Calculated properties

| formula | theory | remark | energy of the substitutional Zn above the most stable state of Zn there [eV] | energy of the pair of substitutional Zn and a vacancy on Mo sites above the most stable state of Zn there [eV] |
|---|---|---|---|---|
| intragranular diffusion of Zn in bulk Mo | r2SCAN | this method missed its lab check | 0.00 | 2.88 |